{"compound": "Nb-doped β-Ga₂O₃ (C2/m, 1.67% of Ga sites substituted, 6.3×10²⁰ cm⁻³)", "system": "periodic array of neutral dopants, site beside 6 O, at the undoped r2SCAN lattice, site symmetry m, no spin-orbit coupling", "method": "r2SCAN meta-GGA", "remark": "the same calculation in HSE06 missed its lab check; dopant states pin the Fermi level, so the carrier count is an estimate", "m_opt,a of the pristine host under rigid-band electron doping to the same carrier concentration [m_0]": 0.383, "rigid-band optical effective mass of the undoped host along the b axis at the same electron density [m_0]": 0.378, "optical mass m*_opt normal to the ab plane (undoped host, rigid bands, same electron concentration) [m_0]": 0.368}
{"compound": "MgZnO₂ in space group Pmc2₁ doped to 2.6×10²¹ cm⁻³ with Ga on the Mg sublattice (12.5% of sites)", "system": "ordered alloy, periodic array of neutral dopants, at the undoped r2SCAN lattice, no spin-orbit coupling", "method": "HSE06 on r2SCAN geometries", "remark": "this method missed its lab check", "m_opt,a of the pristine host under rigid-band electron doping to the same carrier concentration [m_0]": 0.567, "rigid-band optical effective mass of the undoped host along the b axis at the same electron density [m_0]": 0.584, "c-axis electron conductivity mass of the pristine host under equivalent rigid-band n-type doping [m_0]": 0.574}